Simulation summary

r²SCAN run on tetragonal Al12Ga3Zn (space group P4/mmm) finished: permittivity at 633 nm (ε1) = -61, permittivity at 633 nm (ε2) = 33